Relaxed structures from a DFT study of the aqueous cleavage of the Si-Si bond of Si(OH)3-Si(OH)3 (a cluster model of silicon) by HF; 3 further explicit waters

They can include metastable forms and fragments. Learned potentials proposed many of the starting structures.

The reactants' complex (1 F, 13 H, 9 O and 2 Si atoms, singlet), relaxed in B3LYP-D4 in a continuum of water:
25
pbc="F F F"
O 0.292 -2.264 -1.563
Si 0.397 -0.639 -1.667
O 0.562 -0.391 -3.287
O 1.731 -0.061 -0.848
Si -1.439 0.482 -0.725
O -1.904 -0.108 0.72
O -2.66 0.315 -1.813
O -1.124 2.097 -0.465
F -0.132 -1.06 2.352
O 0.247 -3.252 0.915
O 0.408 2.751 1.741
O 1.613 0.476 1.765
H 0.255 -2.67 -0.65
H 0.629 0.518 -3.615
H 2.612 -0.379 -1.109
H -1.242 -0.466 1.376
H -3.535 0.692 -1.625
H -0.929 2.657 -1.233
H 0.852 -0.222 2.075
H -0.506 -3.841 1.074
H 0.095 -2.471 1.505
H 0.987 3.505 1.548
H -0.157 2.638 0.94
H 1.188 1.408 1.796
H 1.76 0.285 0.794

The products' complex (1 F, 13 H, 9 O and 2 Si atoms, singlet), relaxed in B3LYP-D4 in a continuum of water:
25
pbc="F F F"
O 0.993 1.158 0.787
Si 2.117 0.581 -0.247
O 2.16 -1.037 -0.276
O 1.975 1.19 -1.737
Si -1.984 -0.889 0.396
O -0.802 -0.736 1.534
O -2.792 0.515 0.292
O -1.308 -1.19 -1.085
F 3.539 1.139 0.27
O 1.204 -2.513 1.809
O -0.552 1.097 -2.596
O -1.168 2.602 -0.298
H 0.352 0.51 1.177
H -2.281 1.343 0.091
H 1.063 1.153 -2.149
H 1.891 -1.579 0.505
H 1.678 -2.489 2.656
H -0.609 -1.858 -1.167
H -2.939 -1.947 0.759
H -0.162 -1.476 1.7
H 1.059 -3.454 1.618
H -0.862 0.255 -2.198
H -0.885 1.777 -1.973
H -0.338 2.332 0.151
H -1.347 3.514 -0.02

An intermediate (1 F, 13 H, 9 O and 2 Si atoms, singlet), relaxed in B3LYP-D4 in a continuum of water:
25
pbc="F F F"
O 0.15 -0.02 -1.741
Si 0.471 1.396 -0.761
O 1.255 2.186 -2.023
O -1.185 1.736 -0.581
Si 1.684 0.168 0.825
O 2.861 1.062 1.572
O 0.598 -0.375 1.992
O 2.579 -1.129 0.31
F 0.821 2.792 0.323
O -0.509 -2.494 -1.069
O -1.471 -1.776 1.16
O -3.037 0.023 0.307
H -0.307 0.159 -2.577
H 1.566 3.071 -1.783
H -1.342 2.548 -0.076
H 2.645 2.003 1.673
H 0.96 -0.74 2.818
H 2.105 -1.85 -0.131
H 0.282 -3.053 -1.04
H -0.203 -1.585 -1.363
H -1.078 -2.172 0.283
H -2.164 -1.066 0.84
H -0.71 -1.252 1.564
H -3.585 -0.294 -0.427
H -2.385 0.663 -0.094

An intermediate (1 F, 13 H, 9 O and 2 Si atoms, singlet), relaxed in B3LYP-D4 in a continuum of water:
25
pbc="F F F"
O 1.07 1.308 1.147
Si 2.238 0.242 0.759
O 2.008 -1.196 1.472
O 2.463 0.201 -0.843
Si -1.081 -1.07 -1.495
O -1.802 0.678 -1.733
O -1.924 -1.702 -2.822
O 0.417 -0.775 -2.255
F 3.647 0.778 1.324
O -0.693 0.613 2.979
O -0.604 -1.843 1.725
O -0.525 2.589 -0.634
H 0.024 3.059 -1.281
H 1.08 -1.526 1.603
H 1.724 -0.151 -1.412
H -1.289 1.471 -1.305
H -2.754 -2.159 -2.617
H 0.43 -0.529 -3.197
H -0.911 -2.729 1.974
H 0.441 1.099 1.904
H -0.786 -0.323 2.687
H -0.352 0.567 3.886
H -0.893 -1.705 0.779
H -2.04 0.931 -2.645
H 0.111 2.17 -0.001
